crystal; symmetry; case; theory; remark; result
TaPt2Se6; P-3m1; -; rev-vdW-DF2; -; density of states within about 0.2 eV of the Fermi energy 0.317 states/eV per atom
MgZnAl4O8; Cm; -1.5% biaxial strain in the (001) plane; rigid-ion Morse (force field); -; atomic volume 9.5 Å3/atom
BiSbI6; -; 2D sheet; PBE+D3(BJ); -; heat of formation -0.65 eV/atom
CdZnSeTe; R3m; -; PBE; -; "density of states within about 0.2 eV of the Fermi energy 0.339 states/eV per atom; mean magnitude of the group velocity on the Fermi surface 4.857 10⁵ m/s"
ScGe2SbTe5; P3m1; -; rVV10; -; "a-axis lattice constant 4.284 Å; lattice constant c 17.28 Å; density 5.744 g/cm3; average distance from each atom to its closest neighbor 2.963 Å; shortest center-to-vertex distance in the Te coordination polyhedron 2.924 Å; largest Te–ligand distance in the first coordination shell 3.181 Å"
CaMgCd2Cl8; P2/m; -; PBE+D3(BJ); doubtful; directionally averaged hole effective mass (harmonic mean) 1.614 m0
LaLuAl2O6; I-42m; +2% biaxial strain in the (001) plane; PBE; doubtful; directionally averaged hole effective mass (harmonic mean) 1.250 m0
Mg2GeSiO6; R3; -; rigid-ion Morse (force field); without LO-TO splitting; top zone-centre optical mode 892 1/cm